Calculated properties

formula	space group	theory	mean Y-site bond distance (CN = 4) [Å]
Y4O4I3Br	Cm	r²SCAN+D3(BJ)	2.243